At the a collision-limit estimate on CCSD(T)//PBE0-D3(BJ) with Lindemann falloff level, the gas-phase reaction AlH2(MeCp) → AlH(MeCp) + H (remark: not checked against measurements) shows a log10 of an upper bound on the rate constant in s⁻¹ (300 °C, in 100 Pa of N2) of -13.9.
According to transition-state theory on optB88-vdW//r2SCAN+rVV10 (no better than guessing on published processes), the initial uptake of bis(cyclopentadienyl)dimethylhafnium after the inhibitor (dimethylamino)trimethylsilane (100 Pa; a layer with a one-molecule gap in each cell wherever it stays) on pristine W(110) compared to a-SiO2 with a surface OH density of 4.1 per nm² (precursor partial pressure 10 Pa) (remark: r2SCAN+rVV10 missed its lab check on sticking probabilities; first steps on ideal surfaces, not a film's selectivity; one patch of a glass that a learned potential made; the limits are for a further step that takes 1 s or no time; the slab has a lower form; this approach missed its lab check on selectivity; uptake on SiO2 is rough; uptake on W(110) may be too high) has a lower limit of log10 of the uptake rate on W(110) over that on SiO2 (250 °C) of 4.2 and a upper limit of log10 of the uptake rate on W(110) over that on SiO2 (250 °C) of 7.3.
According to HSE06 on r2SCAN+rVV10 geometries, TiO2 crystallized in the anatase phase ((100) film coherently strained by -1% in plane, Imma space group) (remark: not checked against measurements) has a calculated band gap of 3.67 eV.
At the PBEsol level, w-Zn0.67Mg0.33O with 4.17% Sc and 2.08% compensating vacancies on the cation sublattice (unstressed, disorder represented by a single Zn29Mg16Sc2O48 quasirandom cell) (remark: the same calculation in r2SCAN+rVV10 missed its lab check) shows an optical permittivity perpendicular to c of 4.00 and an optical permittivity along c of 4.10.
According to HSE06, oxygen vacancy near the SiO2/GaN(1-100) interface (site in the amorphous SiO2 film, 0.7 Å off interface 2, bonds to 1 gallium and 1 silicon) (remark: one site in one model; not converged with the cell's size; this method missed its lab check) has a transition level above valence band of GaN (+2/0) of 1.47 eV, a transition level below conduction band of GaN (+2/0) of 1.74 eV, a transition level above valence band of amorphous SiO2 (+2/0) of 2.71 eV and a transition level below conduction band of amorphous SiO2 (+2/0) of 4.76 eV.
At the r2SCAN+rVV10 level, wz-AlN:Ca,Ti with 16.7% Ca and 16.7% Ti as percentages of all cation sites ((0001) layer biaxially strained by +2%, one Al32Ca8Ti8N48 quasirandom cell, no configurational averaging) (remark: not checked against measurements) shows a lattice constant a of 3.315 Å and a lattice constant c of 4.998 Å.
At the LAK + Boltzmann transport level, Mo/Si-terminated A15 Mo3Si(100) under a thin melt-quenched SiO2 layer (layer loading 38 atoms per square nanometre, mean of 2 model structures, 95 Å² cell in plane) (remark: the same calculation in r2SCAN missed its lab check on pure metals; a learned potential made the layer) shows a diffuseness 1 - p of electron scattering (share of drift momentum lost, 0 if specular) of 0.510, an added resistivity times thickness per surface of a thick film (averaged over current directions) of 10.28 μΩ cm nm, an added resistivity times thickness per surface of a thick film (current along the less resistive of two perpendicular surface axes) of 9.84 μΩ cm nm and an added resistivity times thickness per surface of a thick film (current along the more resistive of two perpendicular surface axes) of 10.73 μΩ cm nm.
According to r2SCAN+rVV10, a surface C atom (bonded to 2 H, and to 2 O of the adsorbate; 0.7 Å below the adsorbate-free surface's top heavy atom) beside reacted O3 (split into CH3O (with CH3 from the slab, with no bond to the surface) and O2 (on C and Si)) on a-SiO2 (4.1 Si-CH3/nm²) (0.69 nm⁻² coverage) (remark: one small patch, and a learned potential made the glass; other products may be lower) has a shortest bond length C-H of 1.09 Å, a longest bond length C-H of 1.10 Å, a shortest bond length C-O (to the adsorbate) of 1.37 Å and a longest bond length C-O (to the adsorbate) of 1.44 Å.
According to LAK, interstitial F in a stack of monoclinic HfO2(010) between Pt(111) electrodes (1.9 Å from the electrode's outer plane at interface 1, 9.4×10¹³ per cm²) (remark: one site in one model; run without spin; only its sign was checked against measurements) has a shift of the electron barrier (positive if the effective work function rises) of 0.08 eV.
According to PBE0-D3(BJ)//ωB97X-D3(BJ), the dissociative (e,2e) ionization of gas-phase TiCl4(PH3) to PH3⁺ and neutral TiCl4 (remark: not checked against measurements) has a thermochemical threshold energy at 0 K of 9.96 eV.
At the LAK on r2SCAN geometries level, a Ga atom (bonded to 4 O; 2.99 Å from the defect) at interstitial H (charge +1; as a hydroxyl; nearest metals In at 2.6 Å, In at 2.7 Å, Ga at 3.0 Å, Ga at 3.0 Å and Zn at 3.4 Å) in amorphous InGaZnO4 (remark: such values missed their lab check; a learned potential made the glass) shows a quadrupole coupling C_Q of ⁷¹Ga of -20.3 MHz.
According to HSE06 on r2SCAN geometries, a Ga atom (neighbours O at 1.88, 1.89, 1.89 and 1.89 Å; nearest metal Ga at 2.99 Å; 1.97 Å from the defect) at an O vacancy (charge +1; the missing O was bonded to 3 Ga; nearest metals Ga at 1.8 Å, Ga at 2.0 Å, Ga at 2.3 Å, Ga at 3.2 Å and Ga at 3.7 Å) in amorphous Ga-Zn mixed oxide with a molar Ga-to-Zn ratio of 5:1 (remark: a learned potential made the glass; this form is never the stable one in HSE06) has a net s spin on the atom (in its PAW sphere) of 0.013 electrons, a net p spin on the atom (in its PAW sphere) of 0.014 electrons and a net d spin on the atom (in its PAW sphere) of 0.007 electrons.